Q: What does DFT-r2SCAN give for Cu1 Na2 P1 (space group Cmcm)?
A: The net moment is 0.00 μB/atom.

Q: What does DFT-r2SCAN give for LiNb3Br4 (space group P-1)?
A: The net moment is 0.00 μB/atom.

Q: What does DFT-r2SCAN give for Ag1 Cl6 Ni2 (space group C2/m) (remark: the magnetic order is undecided)?
A: The net moment is 0.00 μB/atom.

Task: estimate the DFT-r2SCAN result for Na3 Nb1 O4 (space group I-42m).
Answer: net moment 0.00 μB/atom

Task: estimate the r2SCAN+D4 result for Br1 Lu1 S1 (space group Pmmn).
Answer: net moment 0.00 μB/atom

Q: What does DFT-r2SCAN give for Al1 Ni4 Si1 (space group P-6)?
A: The net moment is 0.00 μB/atom.

Task: estimate the DFT-r2SCAN result for Cl1 F1 Hf1 O1 (space group P4_2/mmc).
Answer: net moment 0.00 μB/atom

Q: What does r2SCAN+rVV10 give for ordered MnSe0.5S0.5 (space group R-3m)?
A: The net moment is 0.00 μB/atom.

Task: estimate the DFT-PBE result for Br4 Cd1 Cs2 (space group P2_1/m).
Answer: net moment 0.00 μB/atom

Task: estimate the r2SCAN+U result for F4 Li1 Mo1 (space group P2/c).
Answer: net moment 0.00 μB/atom

Q: What does DFT-r2SCAN give for F6 Ir1 La1 (space group R-3m)?
A: The net moment is 0.00 μB/atom.

Task: estimate the r2SCAN+U result for Ba2TiReO6 (space group R-3m).
Answer: net moment 0.00 μB/atom

Task: estimate the DFT-r2SCAN result for K3NaOs2O9 (space group P63/mmc) (remark: the magnetic order is undecided).
Answer: net moment 0.13 μB/atom

Q: What does DFT-r2SCAN give for Cr3 Cu3 I4 S4 (space group R3m) (remark: the magnetic order is undecided)?
A: The net moment is 0.64 μB/atom.

Q: What does DFT-PBE give for Au1 Ba4 Bi1 Pb1 (space group I2_12_12_1)?
A: The net moment is 0.00 μB/atom.

Task: estimate the DFT-r2SCAN result for Co7Ni (space group P4/nmm).
Answer: net moment 1.70 μB/atom

Q: What does r2SCAN+U give for Ca3 Co3 Fe2 O12 (space group I4_1/acd)?
A: The net moment is 0.15 μB/atom.

Task: estimate the DFT-PBE result for FeB4 (space group P42/nmc).
Answer: net moment 0.00 μB/atom

Q: What does r2SCAN+rVV10 give for CaZn2N2 (space group P-3m1)?
A: The net moment is 0.00 μB/atom.

Q: What does DFT-r2SCAN give for Ni2 Sn1 Yb1 (space group Fm-3m)?
A: The net moment is 0.00 μB/atom.

Task: estimate the DFT-r2SCAN result for Cu1 K2 Li1 S2 (space group P-4m2).
Answer: net moment 0.00 μB/atom

Q: What does r2SCAN+rVV10 give for Co2 Rh1 Se4 (space group Imma)?
A: The net moment is 0.00 μB/atom.

Q: What does DFT-r2SCAN give for Ba6 Ga5 Si2 Zn5 (space group P-6m2)?
A: The net moment is 0.00 μB/atom.

Task: estimate the DFT-HSE06 result for NaTlF4 (space group Cmmm).
Answer: net moment 0.00 μB/atom

Task: estimate the DFT-r2SCAN result for EuAgBi (space group P63/mmc).
Answer: net moment 2.33 μB/atom

Q: What does r2SCAN+rVV10 give for ordered Cs0.75Li0.25Cl (space group Amm2)?
A: The net moment is 0.00 μB/atom.

Task: estimate the DFT-r2SCAN result for VMn4CoGa2 (space group R3m).
Answer: net moment 0.42 μB/atom

Q: What does DFT-r2SCAN give for As1 Mn2 Po1 Rb1 (space group Cmcm)?
A: The net moment is 0.00 μB/atom.

Q: What does DFT-r2SCAN give for Li1 Mo2 O8 Sb1 (space group C2/c)?
A: The net moment is 0.00 μB/atom.

Task: estimate the DFT-r2SCAN result for Ru1 Sb2 U1 (space group P4/nmm).
Answer: net moment 0.00 μB/atom

Task: estimate the DFT-r2SCAN result for Au1 F4 Tl1 (space group P4/m).
Answer: net moment 0.00 μB/atom

Task: estimate the DFT-r2SCAN result for ThPt2Si (space group Cmcm).
Answer: net moment 0.00 μB/atom